Simulation summary

We ran rev-vdW-DF2 on In(CH3)3 adsorbate on the bare Cu(100) surface (coverage 0.99 per nm², reacted: split into InCH3 (on Cu) and 2 × CH3 (on Cu), 2 In-C bonds opened) and found that its shortest adsorbate–surface In–Cu distance is 2.54 Å.